Calculated properties

Crystal, System, Theory, CN_eff(N), Mean bond length at N sites [Å]
"Mg-doped Al₀.₇₅Sc₀.₂₅N in the planar-constrained layered hexagonal phase (12.5% cation substitution, compensating vacancies at 4.17% of N sites)", "relaxed lattice parameters and positions (zero stress), one Al₃₀Sc₁₂Mg₆N₄₆ SQS, no configurational averaging", r2SCAN+rVV10, 4.5, 2.001
rock salt AlN with Zn on 8.33% of the cation sites and Si on 8.33% of the cation sites, "stress-free, one quasi-random Al40Zn4Si4N48 cell", r2SCAN+rVV10, 5.9, 2.016
rock salt AlN with Ca on 25% of the cation sites and Ta on 12.5% of the cation sites, "stress-free, one quasi-random Al30Ca12Ta6N48 cell", r2SCAN+rVV10, 4.0, 2.024
wurtzite-structure GaN containing 25 at.% magnesium and 25 at.% titanium relative to total cations, "relaxed lattice parameters and positions (zero stress), one Ga₂₄Mg₁₂Ti₁₂N₄₈ SQS, no configurational averaging", r2SCAN+rVV10, 3.8, 1.962
zinc blende GaN with Ca on 12.5% of the cation sites and Si on 12.5% of the cation sites, "stress-free, one quasi-random Ga36Ca6Si6N48 cell", r2SCAN+rVV10, 3.5, 1.919
"Ga₀.₇₅Sc₀.₂₅N (wurtzite), La content 16.7% of cation sites", "relaxed lattice parameters and positions (zero stress), one Ga₂₈Sc₁₂La₈N₄₈ SQS, no configurational averaging", r2SCAN+rVV10, 3.5, 2.021
wurtzite-structure GaN containing 2.08 at.% lithium and 4.17 at.% hafnium relative to total cations, "relaxed lattice parameters and positions (zero stress), one Ga₄₅Hf₂LiN₄₈ SQS, no configurational averaging", r2SCAN+rVV10, 4.0, 1.951
layered hexagonal (held flat) Ga0.75Sc0.25N with B on 8.33% of the cation sites, "stress-free, one quasi-random Ga32Sc12B4N48 cell", r2SCAN+rVV10, 3.1, 1.872
rock-salt AlN co-doped with 4.17 at.% Li and 4.17 at.% V (cation basis), "relaxed lattice parameters and positions (zero stress), one Al₄₄Li₂V₂N₄₈ SQS, no configurational averaging", r2SCAN+rVV10, 5.9, 2.016
rock-salt Al₀.₇₅Sc₀.₂₅N with 6.25% of the cations replaced by Zn and 2.08% of the N atoms removed for charge neutrality, "relaxed lattice parameters and positions (zero stress), one Al₃₃Sc₁₂Zn₃N₄₇ SQS, no configurational averaging", r2SCAN+rVV10, 5.7, 2.077
polar orthorhombic HfO₂ (space group Pca2_1) with 3.12% of the cations replaced by Nb and 1.56% of the anions replaced by N, "relaxed lattice parameters and positions (zero stress), one Hf₃₁NbO₆₃N SQS, no configurational averaging", r2SCAN+rVV10, 3.4, 2.081
"wurtzite Al₀.₇₅Sc₀.₂₅N doped with Zr (6.25% of cation sites), charge-compensated by cation vacancies (2.08% of cation sites)", "(0001) film, -3% biaxial strain, one Al₃₂Sc₁₂Zr₃N₄₈ SQS", r2SCAN+rVV10, 3.7, 1.919